DFT results

the reaction Ti(N(CH3)2)2Cl* + Al(CH3)2Cl2* → Ti(N(CH3)2)2(CH3)Cl* + Al(CH3)Cl2* on Al-terminated Al3Ti(110) was studied in harmonic transition-state theory on r²SCAN+rVV10//rev-vdW-DF2 (remark: the same calculation in rev-vdW-DF2 missed its lab check on barriers; only an estimate, as no saddle converged), where its log10 of the forward rate constant in s⁻¹ (200 °C, per site at unit coverages) equals -2.9, its log10 of the forward rate constant in s⁻¹ (300 °C, per site at unit coverages) equals -0.5, its log10 of the forward rate constant in s⁻¹ (400 °C, per site at unit coverages) equals 1.3 and its log10 of the backward rate constant in s⁻¹ (300 °C, per site at unit coverages) equals -0.9.